Cs4Dy3BiS8 [R-3m] | DFT (r2SCAN) | ΔE_f: -1.84 eV per atom
VSiF8 [Pmna] | r2SCAN+U+rVV10 | ΔE_f: -3.09 eV per atom
Na4F [R-3m] | DFT (r2SCAN) | ΔE_f: -1.09 eV per atom
TlGe2PTe4 [R3m] | DFT (r2SCAN) | ΔE_f: 0.00 eV per atom
LiCaAsO4 [P31c] | DFT (r2SCAN) | ΔE_f: -2.33 eV per atom
Ni2AlSi [Fm-3m] | DFT (r2SCAN) | ΔE_f: -0.54 eV per atom
Zn10GeSi8As16Te4 [I-4] | r2SCANh | ΔE_f: -0.30 eV per atom
Bi2O3 [I-43m] | DFT (r2SCAN) | ΔE_f: -1.01 eV per atom [experimental value: Bi2O3 (P21/c): formation enthalpy = -584 kJ/mol, or -1.21 eV/atom]
Ge2W3O13 [P1] | DFT (r2SCAN) | ΔE_f: -2.07 eV per atom
CuGa3As2Te2 [P-4m2] | r2SCAN+rVV10 | ΔE_f: -0.36 eV per atom
Ba5Pt2W2O15 [P321], no spin | DFT (r2SCAN) | ΔE_f: -2.37 eV per atom
GdIn3O6 [Ia-3] | DFT (r2SCAN) | ΔE_f: -2.26 eV per atom
AlSnF5 [P21] | DFT (r2SCAN) | ΔE_f: -3.23 eV per atom
BaPdF4 [Cmc21] | r2SCAN+rVV10 | ΔE_f: -2.84 eV per atom
LaRuIrB2 [F222] | DFT (r2SCAN) | ΔE_f: -0.76 eV per atom
Sr2CuNb5O10 [Pma2] | DFT (r2SCAN) | ΔE_f: -2.67 eV per atom
Pd2SeI2 [P41212] | DFT (r2SCAN) | ΔE_f: -0.30 eV per atom
Tl2V3O7 [P31c] | r2SCAN+U | ΔE_f: -2.09 eV per atom
SrLa2Al2O7 [I4mm] | hybrid DFT (HSE06) | ΔE_f: -3.33 eV per atom
LuAgS2 [I41md] | r2SCAN+rVV10 | ΔE_f: -1.50 eV per atom
CdRh2Se4 [Fd-3m] | DFT (r2SCAN) | ΔE_f: -0.58 eV per atom
AcTaO4 [P21/c] | DFT (r2SCAN) | ΔE_f: -3.44 eV per atom
Mg3Ga2Te4 [I41/amd] | r2SCAN+rVV10 | ΔE_f: -0.75 eV per atom
LiNbMoO6 [Pbcn] | r2SCANh | ΔE_f: -2.47 eV per atom